DFT results

Crystal & Space group & Case & Theory & Remark & Result \\
\hline
OH-modified Si(111) with one Si–OH bond at every surface Si atom & - & band of the antisymmetric Si-O stretch of O bonded to two Si (one mode per cell) at the reacting site after the step O-H* + SiMe3(NMe2) → O-SiMe3* + HNMe2, 1.2 nm² supercell & rev-vdW-DF2 & an idealized termination; the product may have lower forms & ν̃_harm 1046 cm^-1 \\
tungsten mononitride & Pm-3m & chlorine interstitial defect (Cl$_\text{i}$), energetically most favorable site, Cl dislodges N and takes its place, 4 W and 8 N around Cl, host N moved off regular sites & r²SCAN & - & Cl Bader charge -0.79 e; QTAIM atomic basin volume of Cl 15.0 Å³ \\
monoclinic gallium sesquioxide & - & gadolinium atom occupying a gallium lattice site (Gd$_\text{Ga}$), octahedral Ga position, charge q = 0, defect density 1e20 cm⁻³, cell setting with b < c < a & HSE06 (partly with r2SCAN force constants) + T-matrix and Boltzmann transport & the same calculation in r2SCAN missed its lab check & lattice thermal conductivity κ$_{lat}$ in the [100] direction at 300 K 9.34 W/m-K; κ$_{L}$ along b at 300 K 15.3 W/m-K; phonon thermal conductivity normal to the (001) plane at 300 K 12.1 W/m-K \\
*CH$_{3}$O → *HCHO + *H over Ir(100) & - & - & RPBE//rev-vdW-DF2 & - & E$_{a}$ from the adsorbed reactant 0.61 eV \\
a-Ga-Zn-O (cation ratio Ga:Zn = 1:2) & - & hydroxyl's O at interstitial H (charge +1) & r2SCAN ΔSCF & a learned potential made the glass; most sites include a lasting rearrangement of the glass & 1-standard-deviation spread of the O 1s XPS chemical shift over 27 sites 0.47 eV \\
zinc-blende AlAs & F-43m & vacancy of As next to interstitial H, charge 0, atom: As with 4 Al at 2.47 to 2.53 Å, 3.8 Å from the defect & PBEsol ΔSCF on r2SCAN geometries & such values missed their lab check; one k-point can split like atoms by about 0.3 eV & As 3d BE shift vs. pristine crystal 0.11 eV \\
osmium monosilicide & Pm-3m & free-standing (110) slab, 3.95 nm thick,, conduction along [1-10] at 300 K, 19 atomic planes thick & r²SCAN & not checked against measurements & ballistic conductance per unit width at E − E$_{F}$ = -0.2 eV 20.7 G₀/nm; ballistic conductance per unit width at E − E$_{F}$ = -0.1 eV 19.4 G₀/nm; ballistic conductance per unit width at E − E$_{F}$ = +0.1 eV 17.2 G₀/nm; ballistic conductance per unit width at E − E$_{F}$ = +0.2 eV 18.3 G₀/nm \\
SiO$_{2}$(101) (α-cristobalite, 4.9 OCH$_{3}$ nm⁻²) & - & Hf atom (bonded to 4 Cl, and to 2 O of the surface) of intact adsorbed HfCl4, coverage 0.61 × 10¹⁴ cm⁻² & r2SCAN ΔSCF on r2SCAN+rVV10 geometries & its lab check passed, but had no case like this; its calibration, in a metal, may not carry over; less sure for a transition metal in a compound & Hf 4f7/2 binding energy (referenced to the vacuum level of the adsorbate-free surface, calibrated to one measured line) 22.03 eV \\